| Crystal | Symmetry | Case | Theory | Result |
|---|---|---|---|---|
| Ni3Sn3Bi(010) | No. 8 | 8.2 Å slab | r2SCAN | ⟨d_NN⟩ 2.566 Å; film thickness (nucleus to nucleus) 6.543 Å; shortest interatomic distance 2.525 Å |
| HfWO4 | - | (010) film, about 10 Å thick ({110} on the underlying tetragonal axes), with S for the outermost O | PBE | ⟨d_NN⟩ 2.060 Å; thickness t measured between outermost atomic centres 10.82 Å; substituent–host NN distance in the slab 2.310 Å |
| rhombohedral diantimony triselenide | - | free-standing 2D crystal, 2-layer-thick film | r2SCAN+D3(BJ) | ⟨d_NN⟩ 2.827 Å; thickness t measured between outermost atomic centres 16.50 Å; mean interlayer d-spacing 9.657 Å |
| stolzite (lead tungsten oxide) | - | (001) face, 9.2 Å slab | PBE | ⟨d_NN⟩ 1.929 Å; film thickness (nucleus to nucleus) 7.928 Å; shortest interatomic distance 1.767 Å |
| beta-TaNO(010) | - | 10.1 Å slab | PBE | ⟨d_NN⟩ 1.991 Å; film thickness (nucleus to nucleus) 9.065 Å; shortest interatomic distance 1.895 Å |
| PdNiSi2 | P21/m | (001) surface, 11.8 Å film | PBE | ⟨d_NN⟩ 2.330 Å; film thickness (nucleus to nucleus) 10.65 Å; shortest interatomic distance 2.288 Å |
| ordered W0.5Mo0.5S1.5Se0.5 | No. 8 | free-standing 2D crystal, 2-layer-thick film | r2SCAN+D3(BJ) | ⟨d_NN⟩ 2.419 Å; thickness t measured between outermost atomic centres 9.585 Å; mean interlayer d-spacing 6.319 Å |
| TiNbSi4(010) | No. 11 | 7.1 Å slab | PBEsol | ⟨d_NN⟩ 2.465 Å; film thickness (nucleus to nucleus) 5.589 Å; shortest interatomic distance 2.379 Å |
| ordered InP0.2As0.8(11-20) | No. 160 | 8.6 Å slab | r2SCAN | ⟨d_NN⟩ 2.598 Å; film thickness (nucleus to nucleus) 7.067 Å; shortest interatomic distance 2.520 Å |
| bcc indium metal(111) | - | 9.9 Å slab | PBE | ⟨d_NN⟩ 3.156 Å; film thickness (nucleus to nucleus) 7.762 Å; shortest interatomic distance 3.125 Å |
| NaSb(001) | No. 14 | 16.4 Å slab | r2SCAN | ⟨d_NN⟩ 3.038 Å; film thickness (nucleus to nucleus) 15.19 Å; shortest interatomic distance 2.858 Å |
| MoGe(10-10) | No. 191 | 6.2 Å slab | PBE | ⟨d_NN⟩ 2.585 Å; film thickness (nucleus to nucleus) 4.641 Å; shortest interatomic distance 2.534 Å |
| Zr2NbN3(010) | No. 71 | 6.8 Å slab | PBE | ⟨d_NN⟩ 2.189 Å; film thickness (nucleus to nucleus) 4.746 Å; shortest interatomic distance 2.032 Å |
| TaSiC2 | P63mc | (11-20) surface, 6.4 Å film | PBE | ⟨d_NN⟩ 1.906 Å; film thickness (nucleus to nucleus) 5.007 Å; shortest interatomic distance 1.806 Å |
| lithium gallium diselenide (LiGaSe2) | No. 160 | (11-20) face, 4.1 Å slab | PBE | ⟨d_NN⟩ 2.368 Å; film thickness (nucleus to nucleus) 2.819 Å; shortest interatomic distance 2.299 Å |
| ordered Hf0.5Ti0.5Si | - | (100)-cut slab, slab thickness of about 7 Å, indexed in the ordered cell, Ti atoms nearest the surface replaced with V | PBE | ⟨d_NN⟩ 2.488 Å; thickness t measured between outermost atomic centres 5.771 Å; substituent–host NN distance in the slab 2.425 Å |
| beta-antimony dioxide(100) | - | 8.7 Å slab | r2SCAN | ⟨d_NN⟩ 1.989 Å; film thickness (nucleus to nucleus) 7.399 Å; shortest interatomic distance 1.966 Å |
| ordered GaP0.5As0.5(11-20) | No. 160 | 5.8 Å slab | LDA | ⟨d_NN⟩ 2.354 Å; film thickness (nucleus to nucleus) 4.474 Å; shortest interatomic distance 2.301 Å |
| In2CS(11-20) | No. 156 | 5.7 Å slab | PBEsol | ⟨d_NN⟩ 2.235 Å; film thickness (nucleus to nucleus) 4.084 Å; shortest interatomic distance 2.099 Å |
| rock-salt tantalum(IV) carbide(110) | - | 6.3 Å slab | PBEsol | ⟨d_NN⟩ 2.127 Å; film thickness (nucleus to nucleus) 4.725 Å; shortest interatomic distance 2.085 Å |
| ordered Ga0.75Al0.25P0.5As0.5(010) | No. 8 | 9.8 Å slab | PBEsol | ⟨d_NN⟩ 2.367 Å; film thickness (nucleus to nucleus) 8.507 Å; shortest interatomic distance 2.320 Å |
| rock-salt InSe | Fm-3m | (110) surface, 10.5 Å film | PBE | ⟨d_NN⟩ 2.855 Å; film thickness (nucleus to nucleus) 8.403 Å; shortest interatomic distance 2.748 Å |
| ordered Mg0.25Cd0.25Hg0.5Br2 | - | free-standing 2D crystal | PBE | ⟨d_NN⟩ 2.770 Å; thickness t measured between outermost atomic centres 3.190 Å; lattice parameter along the a axis 8.090 Å; b-axis lattice constant 14.10 Å; mean bond length at the Cd site for 6-fold coordination 2.825 Å; mean bond length at the Mg site for 6-fold coordination 2.728 Å |
| metallic silver (Ag) | - | (111)-cut slab, t ≈ 7 Å, outermost Ag atoms replaced with Pt | PBE | ⟨d_NN⟩ 2.863 Å; thickness t measured between outermost atomic centres 4.619 Å; substituent–host NN distance in the slab 2.863 Å |